DFT results

transition-state theory on optB88-vdW//r2SCAN+rVV10 predicts that TiBr4 adsorbed on methylated amorphous SiO2 with 2.8 Si-CH3/nm² and 1.4 OH/nm² (model of SiOCH) (surface cell area 1.45 nm², p = 10 Pa) (remark: not checked against measurements; one patch of a glass that a learned potential made; the slab may have a lower form) has a log₁₀ of the equilibrium fractional surface coverage of the undissociated molecule at 250 °C, reactions excluded of -8.2.
PBE0-D3(BJ) gives gaseous TaF5 an electric dipole moment of 0.00 D, an E_HOMO of -12.26 eV, a calculated HOMO–LUMO energy gap of 9.85 eV, a ZPVE of 29.4 kJ mol⁻¹ and a S°(298 K) of 350 J/(mol K).